DFT results

compound & symmetry & system & method & remark & result \\
\hline
Li4CaSb2 & R-3m & - & r2SCAN & - & hole mass (harmonic mean over directions) 0.297 m_e \\
Ag2CaPbCl6 & R3 & - & r²SCAN+rVV10 & doubtful & hole mass (harmonic mean over directions) 1.426 m_e \\
Li2SiSe2S & Cc & - & LDA & doubtful & hole mass (harmonic mean over directions) 1.896 m_e \\
Hf2TaIrO8 & Cmm2 & - & r2SCAN & - & hole mass (harmonic mean over directions) 1.839 m_e \\
K2Na2SeTe & P4mm & - & r2SCAN & doubtful & hole mass (harmonic mean over directions) 0.872 m_e \\
Sn4TeSeS6 & R3m & - & r²SCAN+SOC & - & hole mass (harmonic mean over directions) 0.674 m_e; energy of mixing from Sn2SeS3 and Sn2TeS3 in the R-3m structure 4.265 meV/atom \\
NaSbO2 & C2/c & - & PBEsol & - & hole mass (harmonic mean over directions) 0.854 m_e; shear modulus (Hill average) 23.36 GPa; Young's modulus (Hill average) 58.79 GPa; Poisson's ratio (Hill average) 0.259; longitudinal speed of sound in a polycrystal 3.843 km/s \\
BaSrZnTeO6 & F-43m & - & r2SCAN & doubtful & hole mass (harmonic mean over directions) 1.191 m_e \\
Pb2Cd2SSe3 & R3m & - & TASK & - & hole mass (harmonic mean over directions) 0.478 m_e \\
Ba3Se2Te & P-3m1 & - & WC & - & hole mass (harmonic mean over directions) 0.500 m_e \\
Na2LaBiS4 & P2/m & - & OFR2 & - & hole mass (harmonic mean over directions) 0.571 m_e \\
RuAsP & Pmn2_1 & - & TPSS & - & hole mass (harmonic mean over directions) 0.305 m_e \\
Be2Cd2Se3Te & Pm & - & optB88-vdW & - & hole mass (harmonic mean over directions) 0.260 m_e \\
SiSbH & P3m1 & - & PBEsol+D3(BJ) & doubtful: it relaxed to a cell whose proportions differ from the given one's by over 8% & hole mass (harmonic mean over directions) 1.278 m_e \\
Sr2TlTaO6 & Fm-3m & - & r²SCAN-L & doubtful & hole mass (harmonic mean over directions) 0.640 m_e \\
Rb2LiTeH & P4/mmm & - & PBEsol & - & hole mass (harmonic mean over directions) 0.548 m_e; shear modulus (Hill average) 8.37 GPa; Young's modulus (Hill average) 21.81 GPa; elastic constant C11 41.44 GPa; elastic constant C12 -1.85 GPa \\
Na2AgP & Cmcm & - & rev-vdW-DF2 & - & hole mass (harmonic mean over directions) 0.477 m_e \\
Rb2SnZn2Te4 & C2/m & - & r²SCAN+SOC & doubtful & hole mass (harmonic mean over directions) 0.760 m_e \\
Li2CaI4 & C2/m & - & r2SCAN & - & hole mass (harmonic mean over directions) 0.861 m_e \\
CsKFeGeTe4 & I222 & - & r2SCAN & doubtful & hole mass (harmonic mean over directions) 1.306 m_e \\
beta-SrCN2 & - & at 8 GPa & LDA & - & hole mass (harmonic mean over directions) 0.777 m_e \\
La3Au3Bi2SbH3 & R3 & - & PBEsol+D3(BJ) & - & hole mass (harmonic mean over directions) 0.141 m_e \\
SrCaGe & F-43m & - & LDA & - & hole mass (harmonic mean over directions) 0.480 m_e; shear modulus (Hill average) 20.23 GPa; Young's modulus (Hill average) 51.16 GPa; elastic constant C11 77.01 GPa; elastic constant C12 15.83 GPa \\
CaSn2Se3 & P-3m1 & - & PBEsol & - & hole mass (harmonic mean over directions) 0.142 m_e \\
Mg2Bi2S4IBr & Cm & - & MS-B86bl & doubtful & hole mass (harmonic mean over directions) 1.022 m_e \\
K2TeO4 & I4/mmm & - & mBEEF & - & hole mass (harmonic mean over directions) 2.388 m_e \\
CdHfN2 & R-3m & - & GAM & doubtful & hole mass (harmonic mean over directions) 0.419 m_e \\
K2PdH6 & Fm-3m & - & M11-L & doubtful & hole mass (harmonic mean over directions) 2.198 m_e \\
MgYCuP2 & P3m1 & - & r2SCAN & - & hole mass (harmonic mean over directions) 0.276 m_e \\
AgGa3As2Se2 & P-4m2 & - & v2-sregTM & - & hole mass (harmonic mean over directions) 0.136 m_e \\
ordered Mg0.75Hg0.25O & Pmmm & - & r2SCAN & - & hole mass (harmonic mean over directions) 1.057 m_e \\
LaInAl2N4 & I-4 & - & PBEsol & doubtful & hole mass (harmonic mean over directions) 1.323 m_e \\